Simulation summary

TaV₂B₄P (P6̄m2, No. 187) / DFT-r2SCAN / net moment 0.00 μB/atom
KHg₅Br₁₁ (C2/m, No. 12) / r2SCAN+D3 / net moment 0.00 μB/atom